Simulation summary

monoclinic HfO2, manganese substitutional on hafnium (Mn_Hf), M_tot = 3 μ_B at q = 0, M_tot = 4 μ_B at q = -1 by HSE06 hybrid DFT (remark: such values missed their lab check) → full width at half maximum of the emission band at 0 K for electron capture at charge 0 0.60 eV
GaN, vacancy–manganese defect pair (V_Ga–Mn_Ga), M_tot = 3 μ_B at q = -2, M_tot = 4 μ_B at q = -3 by HISS (remark: a lower electronic state was found; such values missed their lab check) → full width at half maximum of the emission band at 0 K for electron capture at charge -2 0.45 eV, full width at half maximum of the emission band at 0 K for hole capture at charge -3 0.44 eV
4H-SiC, tantalum substitutional on silicon (Ta_Si), at a cubic (k) Si lattice site, total spin moment 0 μB in the +1 charge state and 1 μB in the 0 charge state by r2SCAN meta-GGA (remark: such values missed their lab check) → full width at half maximum of the emission band at 0 K for hole capture at charge 0 0.32 eV
low quartz (SiO2), arsenic substitutional on oxygen (As_O), spin state with total moment 1 μB for defect charge +2 and 0 μB for defect charge +1, metastable form of the defect at charge +1 by DD-r²SCAN (remark: it has rearranged away from the named sites; a lower electronic state was found; a lower state was found; such values missed their lab check) → full width at half maximum of the emission band at 0 K for electron capture at charge +2 0.61 eV, full width at half maximum of the emission band at 0 K for hole capture at charge +1 0.59 eV
beta-Si3N4 (P63/m), osmium substitutional on silicon (Os_Si), spin state with total moment 2 μB for defect charge -4 and 1 μB for defect charge -5, metastable form of the defect at charge -4 by HSE06 hybrid DFT (remark: one charge is never the lowest (negative U); an unsure charge correction; such values missed their lab check) → full width at half maximum of the emission band at 0 K for electron capture at charge -4 0.52 eV, full width at half maximum of the emission band at 0 K for hole capture at charge -5 0.50 eV
Si, substitutional tungsten atom (W_Si), M_tot = 2 μ_B at q = 0, M_tot = 1 μ_B at q = -1 by HISS (remark: such values missed their lab check) → full width at half maximum of the emission band at 0 K for hole capture at charge -1 0.11 eV